Calculated properties

the (0 1 0) TiSiO4 surface (Pmc21) (15.3 Å film) was studied in PBEsol, where its surface energy γ equals 1.35 J m⁻².